First-principles data

Ti2ScB4C (R-3m)
functional: r2SCAN
Drude plasma frequency calculated with r2SCAN: 3.85 eV
r2SCAN resistivity of a square wire of width 8 nm at 300 K: 27.1 micro-ohm cm
electrical resistivity due to phonon scattering at 77 K, calculated with Ziman's formula and the r2SCAN functional: 0.30 micro-ohm cm
Drude scattering time τ at 300 K: 25.9 fs
temperature coefficient of the phonon-limited resistivity at 300 K in r2SCAN: 0.563 % per K
resistivity anisotropy ρ_max/ρ_min (r2SCAN): 1.70

PrCuIn (P-62m)
functional: r2SCAN
Drude plasma frequency calculated with r2SCAN: 2.89 eV
r2SCAN resistivity of a square wire of width 8 nm at 300 K: 52.7 micro-ohm cm
electrical resistivity due to phonon scattering at 77 K, calculated with Ziman's formula and the r2SCAN functional: 13.49 micro-ohm cm
Drude scattering time τ at 300 K: 9.0 fs
temperature coefficient of the phonon-limited resistivity at 300 K in r2SCAN: 0.344 % per K
resistivity anisotropy ρ_max/ρ_min (r2SCAN): 1.97

V5C2 (C2/c)
functional: r2SCAN
Drude plasma frequency calculated with r2SCAN: 2.12 eV
r2SCAN resistivity of a square wire of width 8 nm at 300 K: 67.7 micro-ohm cm
electrical resistivity due to phonon scattering at 77 K, calculated with Ziman's formula and the r2SCAN functional: 6.89 micro-ohm cm
τ_Drude (300 K, r2SCAN): 14.6 fs
phonon-limited (1/ρ)(dρ/dT) at T = 300 K: 0.411 % per K
resistivity anisotropy ρ_max/ρ_min (r2SCAN): 2.68

Ag4Mg2Ac (I4/mmm), spin-orbit: if heavy
functional: the bands' velocities (r²SCAN, with PBEsol's spin-orbit correction)
Drude plasma frequency calculated with r2SCAN: 4.93 eV

ScZr4Os5 (R-3m), spin-orbit: if heavy
functional: the bands' velocities (r²SCAN, with PBEsol's spin-orbit correction)
Drude plasma frequency calculated with r2SCAN: 4.74 eV

BeHfSi (P6_3/mmc), spin-orbit: if heavy
functional: the bands' velocities (r²SCAN, with PBEsol's spin-orbit correction)
Drude plasma frequency calculated with r2SCAN: 2.02 eV

Hf4B2BiS (P-6m2), spin-orbit: if heavy
functional: the bands' velocities (r²SCAN, with PBEsol's spin-orbit correction)
Drude plasma frequency calculated with r2SCAN: 3.34 eV

BeZr2BN (P6_3/mmc)
functional: r2SCAN
Drude plasma frequency calculated with r2SCAN: 3.35 eV
r2SCAN resistivity of a square wire of width 8 nm at 300 K: 37.7 micro-ohm cm
ρ_ph(77 K) from Ziman's resistivity formula: 0.94 micro-ohm cm
τ_Drude (300 K, r2SCAN): 27.6 fs
temperature coefficient of the phonon-limited resistivity at 300 K in r2SCAN: 0.473 % per K
resistivity anisotropy ρ_max/ρ_min (r2SCAN): 1.39

BiLu3Sb2 (P-3m1), spin-orbit: if heavy
functional: the bands' velocities (r²SCAN, with PBEsol's spin-orbit correction)
Drude plasma frequency calculated with r2SCAN: 2.28 eV

Os4Hf3Sc (Im-3m), spin-orbit: if heavy
functional: the bands' velocities (r²SCAN, with PBEsol's spin-orbit correction)
Drude plasma frequency calculated with r2SCAN: 4.94 eV

Y3Te4 (Pm-3m), spin-orbit: if heavy
functional: the bands' velocities (r²SCAN, with PBEsol's spin-orbit correction)
Drude plasma frequency calculated with r2SCAN: 3.25 eV

Li2Rh3As (P4/nmm)
functional: r2SCAN
Drude plasma frequency calculated with r2SCAN: 5.59 eV
r2SCAN resistivity of a square wire of width 8 nm at 300 K: 18.8 micro-ohm cm
electrical resistivity due to phonon scattering at 77 K, calculated with Ziman's formula and the r2SCAN functional: 1.22 micro-ohm cm
τ_Drude (300 K, r2SCAN): 19.9 fs
temperature coefficient of the phonon-limited resistivity at 300 K in r2SCAN: 0.369 % per K
resistivity anisotropy ρ_max/ρ_min (r2SCAN): 1.15